{"formula": "Mg2B", "sg": "C2/m, No. 12", "case": "(0 1 0) surface plane, 9.4 Å thick film", "xc": "optB86b-vdW", "remark": "doubtful: it includes the strain energy of another functional's geometry", "surface energy [J/m2]": 1.28}
{"formula": "Ag2HgGeS3Te", "sg": "Cm", "case": "(010) surface, 4.0 Å film", "xc": "r²SCAN", "surface energy [J/m2]": 0.37}
{"formula": "AuAg3", "sg": "Cmcm, No. 63", "case": "(0 0 1) surface plane, 4.7 Å thick film", "xc": "BLYP", "remark": "doubtful: it includes the strain energy of another functional's geometry", "surface energy [J/m2]": 0.45}
{"formula": "Cs3BP2", "sg": "C2/c, No. 15", "case": "(1 1 0) surface plane, 13.2 Å thick film", "xc": "r²SCAN", "surface energy [J/m2]": 0.20}
{"formula": "LaTl5Te4", "sg": "C2/m, No. 12", "case": "(0 1 0) surface plane, 6.9 Å thick film", "xc": "N12", "remark": "doubtful: it includes the strain energy of another functional's geometry", "surface energy [J/m2]": 0.22}
{"formula": "Rb2LiAs", "sg": "Cmcm", "case": "(010) surface, 12.3 Å film", "xc": "PET-MAD-S 1.6+D3(BJ) (machine-learned potential)", "surface energy [J/m2]": 0.64}
{"formula": "In2HfCl2Br4", "sg": "C2/m, No. 12", "case": "(0 0 1) surface plane, 17.9 Å thick film", "xc": "OFR2", "remark": "doubtful: it includes the strain energy of another functional's geometry", "surface energy [J/m2]": 0.05}
{"formula": "Sr2ZnO3", "sg": "C2/c, No. 15", "case": "(0 0 1) surface plane, 11.8 Å thick film", "xc": "optB88-vdW", "remark": "doubtful: it includes the strain energy of another functional's geometry", "surface energy [J/m2]": 1.22}
{"formula": "NbCo2Cu", "sg": "Fm-3m, No. 225", "case": "(1 1 0) surface plane, 10.2 Å thick film", "xc": "r²SCAN", "surface energy [J/m2]": 2.62}
{"formula": "VSnS4", "sg": "P21/c, No. 14", "case": "(0 0 1) surface plane, 9.3 Å thick film", "xc": "HSE06", "remark": "doubtful: it includes the strain energy of another functional's geometry", "surface energy [J/m2]": 0.16}
{"formula": "BiSO3F", "sg": "P21/m", "case": "(010) surface, 7.1 Å film", "xc": "HSE12+SOC", "remark": "doubtful: it includes the strain energy of another functional's geometry", "surface energy [J/m2]": 0.21}
{"formula": "YScCTe", "sg": "P63mc, No. 186", "case": "(11-20) surface plane, 7.3 Å thick film", "xc": "r²SCAN", "surface energy [J/m2]": 0.91}